With r2SCAN meta-GGA, we obtain for P substituting for Mo at the coincidence interface of tetragonal MoSi2(110) with Ti(0001) (most stable site, one solute atom per 0.71 nm², matched at 4:9 surface cells, rotated by 0.1°, Ti strained by 2.8% and 2.5%) (remark: an idealized interface, with no sites tried inside the Ti) a shortest P–Si interatomic distance involving the solute of 2.27 Å, a shortest P–Ti interatomic distance involving the solute of 2.47 Å, a shortest P–Mo interatomic distance involving the solute of 2.76 Å, a q_Bader of the P solute of -1.43 e and a P solute Voronoi volume of 14.9 Å3.